Simulation summary

vdW-DF-cx gives Bi3Te4 (R-3m) a calculated band gap of 0.00 eV.

r2SCAN meta-GGA predicts that Mg3Zr4NbN8 (R-3m) has a width of the clear window above the lowest plasmon of 0.00 eV, a width of the hyperbolic range of photon energy of 0.00 eV, a chroma C* of 24, a lightness L* of 45, a redness a* of 24 and a yellowness b* of -3.

r2SCAN+rVV10 predicts that CsInSb4 (C2/c) has a formation energy of -0.29 eV per atom.

r2SCAN+rVV10 gives the (110) face of AgGe2P3 (Cmc2_1, No. 36) a work function of 4.87 eV.

r2SCAN meta-GGA predicts that Mg2RhPdIn2 (P-4m2, No. 115) has a shear modulus of 44 GPa and a Young's modulus of 113 GPa.

Boltzmann equation in r2SCAN+rVV10 gives Au2S (Pn-3m, No. 224) (temperature: 300) a mean width of the phonons, as a share of their frequency, at 300 K by the Boltzmann equation in r2SCAN of 13.45 %.

r2SCAN meta-GGA predicts that RbHgCdF6 (F-43m, No. 216) has a bulk modulus of 68 GPa.

r2SCAN+U predicts that SrLaGd2Cu2TaO10 (P-1) (remark: without LO-TO splitting) has a highest zone-center phonon frequency of 877 cm⁻¹.